Simulation summary

PBE0-D3(BJ)//ωB97X-D3(BJ) predicts that the gas-phase dissociative electron attachment e⁻ + Ni(CO)3(NMe3) → Ni(CO)2(NMe3)⁻ + CO (remark: not checked against measurements; the double hybrid and the other functionals disagree) has a 0 K thermochemical limit for the reaction of 1.11 eV.

B2GP-PLYP-D3(BJ)//ωB97X-D3(BJ) gives ion-pair production in the gas phase (e + SnF<sub>2</sub>(NH<sub>2</sub>)<sub>2</sub> → NH<sub>2</sub>⁺ + SnF<sub>2</sub>(NH<sub>2</sub>)⁻ + e) (remark: not checked against measurements) a 0 K thermochemical limit for the reaction of 10.88 eV.